Compound  Symmetry  System  Functional  Work function [eV]
(1 1 2)-oriented WNb3 surface  No. 51  -  DFT-r2SCAN  4.6
(01-12)-oriented Mo4Nb3 surface  No. 166  -  DFT-r2SCAN  3.6
(3 3 1)-oriented CuFe3 surface  No. 225  -  DFT-r2SCAN  4.4
(1 0 2)-oriented InBaSbF surface  No. 129  -  r2SCAN+rVV10  3.0
Ta5Al3  P-4m2  (112) surface  DFT-r2SCAN  4.7
(0001)-oriented Bi2InRh3 surface  No. 193  -  r2SCAN+rVV10  4.2
ScHfCu2  Fm-3m  (110) surface  DFT-r2SCAN  3.8
(0 1 2)-oriented GaPt surface  No. 62  -  DFT-r2SCAN  4.5